Computed values

We ran HSE06@PBE on an orthorhombic CdHgZnTe3(0 1 0) slab in Imm2, No. 44 (9.2 Å film) and found that its electron affinity (EA) is 3.83 eV. When a monoclinic MgPb(1 0 0) slab in C2/m, No. 12 (11.0 Å film) is calculated with vdW-DF2 (remark: doubtful: it includes the strain energy of another functional's geometry), the γ_surf is 0.27 J m⁻². When a tetragonal TiNbCu2(1 1 0) slab in P4mm, No. 99 (6.6 Å film) is calculated with DFT (r2SCAN), the density of states within about 0.2 eV of the Fermi energy is 0.927 states/eV per atom. We ran revPBE on a thin (110)-oriented layer of ZnSe (about 10 Å thick) and found that its ionization potential (IP) is 5.46 eV.